Measurements on ZrN (B1, Fm-3m) find a Debye temperature of 515 K (calorimetric, computed per mole of metal atoms, not per mole of all atoms, low-temperature specific heat). According to PBEsol, zirconium nitride (ZrN) (space group P63/mmc, No. 194) has a Debye temperature from elastic constants of 669.3 K.

According to PBE, Hf1 Pb2 S6 Ti1 (space group Pmm2, No. 25) has a length of lattice vector a of 4.778 Å, a unit-cell parameter b of 9.491 Å, a length of lattice vector c of 5.706 Å, a ρ_calc of 5.346 g/cc and an average nearest-neighbor distance of 2.451 Å.

According to PBEsol, chalcopyrite-type zinc silicon phosphide has a V/N of 19 Å³/atom.

According to MEAM (force field), ZrAg (space group Pm-3m) has a bulk elastic modulus of 108 GPa.

At the HSE06@PBE level, ordered W0.5Mo0.5O3 (space group P4cc, No. 103) shows a calculated band gap Eg of 2.4 eV.

At the RPBE level, stannane (SnH4) (space group Cmcm, No. 63) shows a density of states N(E) averaged over approximately EF ± 0.2 eV of 0.141 states/eV per atom.

At the PBEsol level, ordered Hf0.5Zr0.5O2 (space group R-3m, No. 166) shows a calculated smallest valence-to-conduction band gap at the same k-point of 3.620 eV.

According to PBEsol, Co2 Cu1 Ni1 (space group Cmmm, No. 65) has a density of states N(E) averaged over approximately EF ± 0.2 eV of 1.179 states/eV per atom, a ⟨vF⟩ of 2.590 10⁵ m/s, a spin polarization near the Fermi level of -72.45 % and a largest atomic spin magnetic moment of 1.624 μ_B.